Computed values

When an O atom (bonded to 1 Ga and 3 Zn; 3.59 Å from the defect) at an O vacancy holding two H (charge +2; as one H on metal and a hydroxyl; the missing O was bonded to 2 In, 1 Ga and 1 Zn; nearest metals Ga at 1.7 Å, Zn at 2.2 Å, In at 2.3 Å, In at 2.3 Å and In at 3.7 Å) in amorphous InGaZnO$_4$ generated with a cooling rate of 270 K/ps is calculated with HSE06 on r2SCAN geometries (remark: such values missed their lab check; a learned potential made the glass), the ¹⁷O quadrupole coupling constant (C_Q) is -4.33 MHz.